Calculated properties

| Formula | Symmetry | System | Method | Result |
|---|---|---|---|---|
| Sr2OTe | Cmcm, no. 63 | (1 1 0) surface, t_film = 12.2 Å | MACE-MPA-0 (machine-learned potential) | surface energy γ 0.54 J m-2 |
| LiBa2CuP2 | P-6m2, no. 187 | (11-20) surface, t_film = 8.6 Å | PBEsol | electron affinity χ 2.11 eV |